Computed values

- TbRh₂Si₂ (001) surface (I4/mmm), Tb-terminated, with Si beneath: DFT-r2SCAN work function 2.8 eV
- Zr₅CuSn₃ (0001) surface (P6₃/mcm), Zr₃Sn₃-terminated, with Zr₂Cu beneath: DFT-r2SCAN work function 4.1 eV
- LaPtZn₃ (101) surface (Cmcm), Zn-terminated, with LaPtZn beneath: DFT-r2SCAN work function 3.8 eV
- LaRu₂GeP (103) surface (I4mm), Ru-terminated, with Ge beneath: DFT-r2SCAN work function 3.8 eV